DFT results

With r2SCAN+rVV10//rev-vdW-DF2, we obtain for the reaction CuH* → Cu* + H* on Al/Cu-terminated θ-CuAl2(101) (remark: the same calculation in rev-vdW-DF2 missed its lab check) a forward activation barrier from the adsorbed reactant of 0.02 eV.
Calculations on the reaction Ni(CH2CHCH2)(Cp)* → Ni(CH2CCH2)(Cp)* + H* on Ni-terminated δ-Ni2Si(100) (axes b < a < c) with RPBE//rev-vdW-DF2 (remark: an adsorbate's ring lies on the surface, and has nearly left its metal; the barrier may be too low, as DFT didn't follow the whole path; DFT didn't follow the whole path) yield a forward activation barrier from the adsorbed reactant of 1.68 eV.
Calculations on SiH3SiH* → SiH3* + SiH* on the Si-terminated HfSi(210) surface (b < c < a) with r2SCAN+rVV10//rev-vdW-DF2 (remark: the same calculation in rev-vdW-DF2 missed its lab check; an adsorbate has partly split) yield a forward activation barrier from the adsorbed reactant of 0.69 eV.
Calculations on the reaction SiH3CH3* → CH3* + SiH3* on Co/Si-terminated CoSi(100) precovered with 3.4 CH2CHCH2 per nm² (1.17 nm² cell) with r2SCAN+rVV10//rev-vdW-DF2 (remark: the same calculation in rev-vdW-DF2 missed its lab check on clean surfaces' barriers; the layer rearranges into a higher form than its reference, and a lower one may exist; the slab's lower magnetic state isn't used) yield a forward activation barrier from the adsorbed reactant of 1.11 eV, a reverse reaction barrier with respect to separately adsorbed products of 0.90 eV and an ETS relative to the gas-phase reactant of 0.21 eV.
Calculations on the reaction HfH(NH2)CpCl* → HfH(NH2)Cl* + (Cp)* on Hf/N-terminated HfN(100) with r2SCAN+rVV10//rev-vdW-DF2 (remark: the same calculation in rev-vdW-DF2 missed its lab check) yield a forward activation barrier from the adsorbed reactant of 1.93 eV.
With RPBE//rev-vdW-DF2, we obtain for the elementary step Ir(acac)3(ads) → Ir(CH3C(O)CC(CH3)O)(acac)2(ads) + H(ads) on H-precovered Ir(211) (5.5 H/nm²) (1.82 nm² cell, acac: acetylacetonate) (remark: the reactant is unbound in this method, so this means little) a forward activation barrier from the adsorbed reactant of 1.00 eV.
With r2SCAN+rVV10//rev-vdW-DF2, we obtain for the dissociation of adsorbed CCHCHO into adsorbed CCHCO and H on Pt(111) (remark: the same calculation in rev-vdW-DF2 missed its lab check) a forward activation barrier from the adsorbed reactant of 0.59 eV.
Calculations on the step Al(N,N'-dimethylacetamidinate)Cl2* → AlCl2* + N,N'-dimethylacetamidinate* on Al-terminated Ni2Al3(10-11) (Me-amd: N,N'-dimethylacetamidinate) with r2SCAN+rVV10//rev-vdW-DF2 (remark: the same calculation in rev-vdW-DF2 missed its lab check; the barrier may be far too high, as the path may not begin at the reactant's lowest pose) yield a forward activation barrier from the adsorbed reactant of 0.67 eV and an ETS relative to the gas-phase reactant of -2.21 eV.
Calculations on the reaction Hhfac* → hfac* + H* on Al/Cu-terminated η2-CuAl(001) (axes b < c < a) (Hhfac: hexafluoroacetylacetone (enol), hfac: hexafluoroacetylacetonate) with RPBE//rev-vdW-DF2 (remark: the surface itself rearranges) yield a forward activation barrier from the adsorbed reactant of 0.88 eV and an ETS relative to the gas-phase reactant of -0.61 eV.
Calculations on SiH3CH3* → SiH2CH3* + H* over Si-terminated CoSi2(111) in the presence of 1.8 PF3 per nm² (1.12 nm² cell) with r2SCAN+rVV10//rev-vdW-DF2 (remark: the same calculation in rev-vdW-DF2 missed its lab check on clean surfaces' barriers) yield a forward activation barrier from the adsorbed reactant of 0.33 eV, a reverse reaction barrier with respect to separately adsorbed products of 1.58 eV and a change in transition-state energy from the clean surface, with both energies relative to the gas of 0.05 eV.
Calculations on the reaction Si2Cl6* → 2 SiCl3* on Ni/Si-terminated NiSi(111) precovered with 7.8 Ni per nm² (1.16 nm² cell) with RPBE//rev-vdW-DF2 (remark: an adsorbed state may be short-lived; the path may rise further; only an estimate, as no saddle converged; the reactant is unbound in this method, so this means little) yield a forward activation barrier from the adsorbed reactant of 0.02 eV.
Calculations on the reaction Ti(N(CH3)2)2Cl2* → Ti(N(CH3)2)2Cl* + Cl* on Si-terminated C54-TiSi2(111) precovered with 5.1 I per nm² (1.36 nm² cell) with rev-vdW-DF2 (remark: this method missed its lab check on clean surfaces' barriers; the barrier may be too high, as the path starts above the reactants' lowest state; the layer rearranges into a higher form than its reference, and a lower one may exist) yield a forward activation barrier from the adsorbed reactant of 0.39 eV.